## Al<sub>4</sub>InP<sub>4</sub>As (space group R3m), -2% uniaxial strain along [1-100]
DD-RSH-CAM+SOC results
calculated smallest direct gap: 2.785 eV

## ordered Ba0.5Sr0.5SeO3 (space group R-3), ε = +1.5% along [1-100], all other strain components zero
HSE06 results
calculated smallest direct gap: 5.897 eV

## Ag4OBrI (space group #107), lattice fixed to that of Na4OBrI
HSE06 results
calculated smallest direct gap: 2.374 eV

## InAuBa<sub>2</sub>O<sub>4</sub> (space group P4/mmm)
PBEsol results
calculated smallest direct gap: 1.663 eV